BaCdCs2HgS4 (No. 8) by MGGAC => electron effective mass m* 0.39 m_0
delta-Cr by hybrid DFT (HSE06) => density of electronic states g(E) within roughly 0.4 eV on either side of the Fermi level 0.402 states/eV per atom